{"formula": "Gd0.75Er0.25PdSi", "sg": "Pmmn, no. 59", "case": "random solid solution", "xc": "DFT-r2SCAN", "average magnitude of the local Gd spin moment (atomic spheres, Er 4f moments excluded) [μB]": 7.07}